## single Re atom adsorbed on the bare (001) surface of W2N in the tetragonal β-Mo2N structure
rev-vdW-DF2 results
remark: functionals disagree on its spin; the surface is metastable, as it has a lower form
d_TS(ad–W), shortest, lowest-barrier hop: 2.35 Å
Δz from the clean surface's topmost atom, at the saddle point of the hop with the lowest activation energy: 1.61 Å
Bader charge at the transition state of the lowest-barrier hop: -0.26 e
unsigned Hirshfeld spin moment of the adatom in the transition state for the easiest hop: 0.86 μB